Simulation summary

With r2SCAN meta-GGA, we obtain for HfTaCo (space group Fmmm) an elastic shear modulus of 50.6 GPa, an E of 139 GPa, a ν of 0.38, a mass per unit volume of 14.2 g/cm3, a bulk modulus under hydrostatic loading of 185 GPa and a universal anisotropy index A^U of 0.94.
With r2SCAN meta-GGA, we obtain for Ba2(OH)2BrCl (space group P3m1) an elastic shear modulus of 10.9 GPa, an E of 29.3 GPa, a ν of 0.34, a mass per unit volume of 3.84 g/cm3, a bulk modulus under hydrostatic loading of 31.4 GPa and a universal anisotropy index A^U of 1.2.
Calculations on NbIr3In2 (space group P4/mmm) with r2SCAN meta-GGA yield an elastic shear modulus of 86.0 GPa, an E of 227 GPa, a ν of 0.32, a mass per unit volume of 15.1 g/cm3, a bulk modulus under hydrostatic loading of 211 GPa and a universal anisotropy index A^U of 0.13.
With r2SCAN meta-GGA, we obtain for FePtP (space group P4/nmm) an elastic shear modulus of 37.0 GPa, an E of 102 GPa, a ν of 0.39, a mass per unit volume of 11.9 g/cm3, a bulk modulus under hydrostatic loading of 150 GPa and a universal anisotropy index A^U of 4.6.
Calculations on Ti2Fe (space group Cmcm) with r2SCAN meta-GGA yield an elastic shear modulus of 71.6 GPa, an E of 177 GPa, a ν of 0.24, a mass per unit volume of 5.83 g/cm3, a bulk modulus under hydrostatic loading of 111 GPa and a universal anisotropy index A^U of 0.19.
With r2SCAN meta-GGA, we obtain for Ca3Ag4Si2 (space group C2/m) an elastic shear modulus of 19.5 GPa, an E of 51.5 GPa, a ν of 0.32, a mass per unit volume of 4.97 g/cm3, a bulk modulus under hydrostatic loading of 34.1 GPa and a universal anisotropy index A^U of 3.5.
Calculations on TaPdSi (space group Pnma) with r2SCAN meta-GGA yield an elastic shear modulus of 89.4 GPa, an E of 236 GPa, a ν of 0.32, a mass per unit volume of 11.7 g/cm3, a bulk modulus under hydrostatic loading of 220 GPa and a universal anisotropy index A^U of 0.53.
Calculations on Sr2Mg2P3 (space group C2/m) with r2SCAN meta-GGA yield an elastic shear modulus of 39.5 GPa, an E of 95.5 GPa, a ν of 0.21, a mass per unit volume of 3.12 g/cm3, a bulk modulus under hydrostatic loading of 54.7 GPa and a universal anisotropy index A^U of 0.09.
Calculations on SmRh3C (space group Pm-3m) with r2SCAN meta-GGA yield an elastic shear modulus of 75.5 GPa, an E of 202 GPa, a ν of 0.34, a mass per unit volume of 10.7 g/cm3, a bulk modulus under hydrostatic loading of 208 GPa and a universal anisotropy index A^U of 0.00.
Calculations on Ti4VN5 (space group C2/m) with r2SCAN meta-GGA yield an elastic shear modulus of 196 GPa, an E of 478 GPa, a ν of 0.22, a mass per unit volume of 5.52 g/cm3, a bulk modulus under hydrostatic loading of 285 GPa and a universal anisotropy index A^U of 0.11.
Experimentally, BaS (Pm-3m) has a bulk modulus of 21.4 GPa (8-coordinate, high-pressure phase). Experimentally, BaS (phase not stated) has a density of 4.25 g/cm³ (cubic). With r2SCAN+rVV10, we obtain for BaS (space group Pm-3m) an elastic shear modulus of 26.8 GPa, an E of 68.7 GPa, a ν of 0.28, a mass per unit volume of 5.08 g/cm3, a bulk modulus under hydrostatic loading of 52.2 GPa and a universal anisotropy index A^U of 2.5.
Calculations on MgMoO4 (space group P2/c) with r2SCAN meta-GGA yield an elastic shear modulus of 38.3 GPa, an E of 105 GPa, a ν of 0.37, a mass per unit volume of 4.18 g/cm3, a bulk modulus under hydrostatic loading of 126 GPa and a universal anisotropy index A^U of 1.1.
Calculations on barium monoferrite (BaFe2S4) with r2SCAN meta-GGA yield an elastic shear modulus of 16.7 GPa, an E of 42.3 GPa, a ν of 0.27, a mass per unit volume of 3.90 g/cm3, a bulk modulus under hydrostatic loading of 30.6 GPa and a universal anisotropy index A^U of 1.8.
With r2SCAN meta-GGA, we obtain for Ti6WCo5 (space group Immm) an elastic shear modulus of 87.5 GPa, an E of 222 GPa, a ν of 0.27, a mass per unit volume of 7.70 g/cm3, a bulk modulus under hydrostatic loading of 162 GPa and a universal anisotropy index A^U of 0.02.
Calculations on FePd4Au3 (space group P4/mmm) with r2SCAN meta-GGA yield an elastic shear modulus of 45.3 GPa, an E of 125 GPa, a ν of 0.38, a mass per unit volume of 14.3 g/cm3, a bulk modulus under hydrostatic loading of 171 GPa and a universal anisotropy index A^U of 1.6.
Calculations on NiPd2Te2 (space group Ibam) with r2SCAN meta-GGA yield an elastic shear modulus of 27.2 GPa, an E of 74.6 GPa, a ν of 0.37, a mass per unit volume of 9.37 g/cm3, a bulk modulus under hydrostatic loading of 92.6 GPa and a universal anisotropy index A^U of 0.74.
Measurements on PtTe2 (CdI2 type, P-3m1) find a density of 9.8 g/cm³ (single crystal, slightly Pt-deficient, trace S, hydrostatic weighing). Calculations on PtTe2 (space group P6_3mc) with r2SCAN+rVV10 yield an elastic shear modulus of 22.9 GPa, an E of 59.3 GPa, a ν of 0.29, a mass per unit volume of 9.45 g/cm3, a bulk modulus under hydrostatic loading of 37.9 GPa and a universal anisotropy index A^U of 2.2.
Calculations on NbNi2Zn3 (space group P4/mmm) with r2SCAN meta-GGA yield an elastic shear modulus of 54.1 GPa, an E of 146 GPa, a ν of 0.35, a mass per unit volume of 8.66 g/cm3, a bulk modulus under hydrostatic loading of 164 GPa and a universal anisotropy index A^U of 6.6.
With r2SCAN meta-GGA, we obtain for CrNpOS2 (space group C2/m) an elastic shear modulus of 63.5 GPa, an E of 160 GPa, a ν of 0.26, a mass per unit volume of 7.40 g/cm3, a bulk modulus under hydrostatic loading of 111 GPa and a universal anisotropy index A^U of 0.10.
Calculations on CaGeF6 (space group P312) with r2SCAN meta-GGA yield an elastic shear modulus of 21.2 GPa, an E of 55.1 GPa, a ν of 0.30, a mass per unit volume of 3.47 g/cm3, a bulk modulus under hydrostatic loading of 43.7 GPa and a universal anisotropy index A^U of 5.1.
With r2SCAN meta-GGA, we obtain for HfZnGa (space group P-6m2) an elastic shear modulus of 85.8 GPa, an E of 211 GPa, a ν of 0.23, a mass per unit volume of 10.5 g/cm3, a bulk modulus under hydrostatic loading of 128 GPa and a universal anisotropy index A^U of 0.31.
Calculations on RuVCl6 (space group P31m) with r2SCAN+U+rVV10 yield an elastic shear modulus of 9.4 GPa, an E of 24.1 GPa, a ν of 0.28, a mass per unit volume of 3.26 g/cm3, a bulk modulus under hydrostatic loading of 15.2 GPa and a universal anisotropy index A^U of 5.3.
With r2SCAN meta-GGA, we obtain for BaSr4O5 (space group C2/m) an elastic shear modulus of 53.1 GPa, an E of 133 GPa, a ν of 0.25, a mass per unit volume of 5.24 g/cm3, a bulk modulus under hydrostatic loading of 88.2 GPa and a universal anisotropy index A^U of 0.04.
Calculations on Sr8Bi5Te (space group I-4) with r2SCAN+rVV10 yield an elastic shear modulus of 18.6 GPa, an E of 47.2 GPa, a ν of 0.26, a mass per unit volume of 6.08 g/cm3, a bulk modulus under hydrostatic loading of 33.4 GPa and a universal anisotropy index A^U of 0.46.
With r2SCAN meta-GGA, we obtain for Sr2(CN2)F2 (space group P-3m1) an elastic shear modulus of 13.8 GPa, an E of 38.7 GPa, a ν of 0.40, a mass per unit volume of 3.57 g/cm3, a bulk modulus under hydrostatic loading of 66.4 GPa and a universal anisotropy index A^U of 6.6.
As measured, H2SeO4 (P212121) has a density of 2.9508 g/cm³ (288 K). With r2SCAN+rVV10, we obtain for H2SeO4 (space group P2_12_12_1) an elastic shear modulus of 15.4 GPa, an E of 36.9 GPa, a ν of 0.20, a mass per unit volume of 3.18 g/cm3, a bulk modulus under hydrostatic loading of 19.7 GPa and a universal anisotropy index A^U of 0.41.
With r2SCAN+rVV10, we obtain for Sn6Sb2AsTe3 (space group C2/m) an elastic shear modulus of 21.0 GPa, an E of 55.8 GPa, a ν of 0.33, a mass per unit volume of 6.78 g/cm3, a bulk modulus under hydrostatic loading of 54.9 GPa and a universal anisotropy index A^U of 1.4.
Calculations on Pt6CuGa (space group Fm-3m) with r2SCAN meta-GGA yield an elastic shear modulus of 69.0 GPa, an E of 189 GPa, a ν of 0.37, a mass per unit volume of 18.4 g/cm3, a bulk modulus under hydrostatic loading of 242 GPa and a universal anisotropy index A^U of 0.45.
With r2SCAN meta-GGA, we obtain for Ti4NiRh3 (space group P4/mmm) an elastic shear modulus of 50.9 GPa, an E of 141 GPa, a ν of 0.38, a mass per unit volume of 8.07 g/cm3, a bulk modulus under hydrostatic loading of 198 GPa and a universal anisotropy index A^U of 0.09.
With r2SCAN meta-GGA, we obtain for Ba2Cu2O3 (space group C2/m) an elastic shear modulus of 17.9 GPa, an E of 48.3 GPa, a ν of 0.35, a mass per unit volume of 5.05 g/cm3, a bulk modulus under hydrostatic loading of 48.5 GPa and a universal anisotropy index A^U of 2.0.
Measurements on Cr5Si3 (I4/mcm) find a density of 5.9 g/cm³ (tetragonal, from X-rays). With r2SCAN meta-GGA, we obtain for W5Si3-type Cr5Si3 an elastic shear modulus of 124 GPa, an E of 287 GPa, a ν of 0.16, a mass per unit volume of 5.86 g/cm3, a bulk modulus under hydrostatic loading of 139 GPa and a universal anisotropy index A^U of 0.04.
With r2SCAN meta-GGA, we obtain for TaFeB2 (space group Pnma) an elastic shear modulus of 198 GPa, an E of 478 GPa, a ν of 0.21, a mass per unit volume of 11.1 g/cm3, a bulk modulus under hydrostatic loading of 274 GPa and a universal anisotropy index A^U of 0.09.